DFT results

Compound & Method & Remark & Common logarithm of the high-pressure limiting rate coefficient in cm³ molecule⁻¹ s⁻¹ at 100 °C & Common logarithm of the high-pressure limiting rate coefficient in cm³ molecule⁻¹ s⁻¹ at 200 °C & Common logarithm of the high-pressure limiting rate coefficient in cm³ molecule⁻¹ s⁻¹ at 300 °C & Common logarithm of the high-pressure limiting rate coefficient in cm³ molecule⁻¹ s⁻¹ at 400 °C \\
\hline
homogeneous gas-phase ligand metathesis Ti(CH3)Cl3 + SiH3N(CH3)2 → Ti(N(CH3)2)Cl3 + SiH3CH3 & transition-state theory with Eckart tunneling on r2SCAN-D4//ωB97X-D3(BJ) & not checked against measurements & -25.4 & -23.7 & -22.5 & -21.7 \\